Simulation summary

the gas-phase ligand exchange VCl4 + AlH(CH3)2 → VHCl3 + Al(CH3)2Cl
functional: ωB97X-D3(BJ)
bond length r(V–Cl) (reactant 1, reacting bond): 2.12 Å
Mayer's bond order for the reacting vanadium-chlorine bond in the first-listed reactant: 1.20
q$_{Hirshfeld}$(V) in the first reactant: 0.34 e
r(Al-H) for the reacting bond of reactant 2: 1.59 Å
Mayer bond order of the reacting Al-H bond in the second reactant: 0.94
Hirshfeld atomic charge q(Al) in the second reactant: 0.55 e

intermediate minimum on the potential energy surface for the gas-phase ligand exchange VOCl$_{3}$ + AlI$_{3}$ → VOCl$_{2}$I + AlClI$_{2}$, singlet, with both the old and the new bonds
functional: ωB97X-D3(BJ)
d(V–Cl) for the bond broken by the reaction: 2.44 Å
Mayer bond index of the V-Cl bond that the reaction cleaves: 0.61
d(Al–I) for the bond broken by the reaction: 2.58 Å
Mayer bond index of the Al-I bond that the reaction cleaves: 0.71
vanadium–iodine distance for the bond that the reaction forms: 2.72 Å
vanadium-iodine bond order from Mayer analysis for the bond that the reaction forms: 0.78